DFT results

PBEsol gives AgBaMg [P4/nmm] a compression modulus of 25 GPa.

SevenNet-0 (machine-learned potential) gives Ca$_{4}$Ge$_{3}$Mg$_{4}$Si [I4mm] a compression modulus of 48 GPa.